Q: What does HSE06 give for a near-interfacial In DB backed by one O and two As in the HfO2/InAs(001) heterostructure (In-terminated substrate) (0.2 Å into the InAs from interface 1, the upper cation-terminated (001) face of InAs against HfO2) (remark: one site in one model; shallow levels aren't counted)?
A: The defect charge q stable over the whole InAs bandgap is 1 e.